First-principles data

Within r²SCAN on HSE06 geometries, a nearest-neighbor Hf_{Zr}–Ge_{Zr} pair in monoclinic zirconium dioxide (charge -1, spin 1/2, about C1 symmetry, nucleus: O with 1 Ge at 1.84 Å and 2 Zr at 2.10 to 2.18 Å, 1.84 Å from the atom with the most spin) (remark: this charge is never the stable one) is found to have an e²qQ/h for ¹⁷O of -4.50 MHz and a Voronoi atomic spin population ρ of 0.077 electrons.